Computed values

| compound | system | functional | remark | result |
|---|---|---|---|---|
| amorphous multicomponent oxide with In, Ga and Zn cations in a mole ratio of 5:1:3 | O atom (neighbours Zn at 2.05 Å (which has 4 O), In at 2.15 Å (6 O), In at 2.21 Å (5 O), In at 2.27 Å (6 O); 2.4 Å from the defect) at an O vacancy (charge +2; the missing O was bonded to 4 In; nearest metals In at 2.2 Å, In at 2.4 Å, In at 2.4 Å, In at 2.4 Å and Zn at 3.6 Å), 1 eV broadening, energy scale calibrated to ZnO's measured peak | r2SCAN with a full core hole | not checked against measurements; a learned potential made the glass | O K-edge XAS peak cross-section (1st of 3 peaks) 1.08 Mb; peak absorption cross section at the oxygen K edge (2nd peak out of 3) 0.85 Mb; O K-edge XAS peak height (absolute cross section, 3rd of 3 peaks) 0.34 Mb |
| amorphous multicomponent oxide with In, Ga and Zn cations in a mole ratio of 1:3:6 | O atom (neighbours Ga at 1.84 Å (which has 4 O), Zn at 1.94 Å (5 O), Zn at 2.31 Å (5 O), In at 2.34 Å (6 O)), defect-free, quenched sample 1, 1 eV broadening, energy scale calibrated to ZnO's measured peak | r2SCAN with half a core hole | not checked against measurements; a learned potential made the glass | O K-edge XAS peak cross-section (1st of 4 peaks) 1.04 Mb; peak absorption cross section at the oxygen K edge (2nd peak out of 4) 0.84 Mb; O K-edge XAS peak height (absolute cross section, 3rd of 4 peaks) 0.86 Mb; oxygen K-edge X-ray absorption cross section at peak 4 of 4 0.57 Mb |
| amorphous-phase Ga2O3 | O atom (neighbours Ga at 1.78 Å (which has 5 O), Ga at 1.78 Å (4 O)), defect-free, quenched sample 2, 1 eV broadening, energy scale calibrated to ZnO's measured peak | LAK with a full core hole on r2SCAN geometries | not checked against measurements; a learned potential made the glass | O K-edge XAS peak cross-section (1st of 3 peaks) 0.71 Mb; peak absorption cross section at the oxygen K edge (2nd peak out of 3) 1.08 Mb; O K-edge XAS peak height (absolute cross section, 3rd of 3 peaks) 0.54 Mb |
| amorphous InGaZnO4 | O atom (neighbours In at 2.05 Å (which has 5 O), In at 2.06 Å (5 O), In at 2.19 Å (6 O)), defect-free, quenched sample 4, 1 eV broadening, energy scale calibrated to ZnO's measured peak | r2SCAN with a full core hole | not checked against measurements; a learned potential made the glass | O K-edge XAS peak cross-section (1st of 4 peaks) 0.88 Mb; peak absorption cross section at the oxygen K edge (2nd peak out of 4) 0.78 Mb; O K-edge XAS peak height (absolute cross section, 3rd of 4 peaks) 0.61 Mb; oxygen K-edge X-ray absorption cross section at peak 4 of 4 0.39 Mb |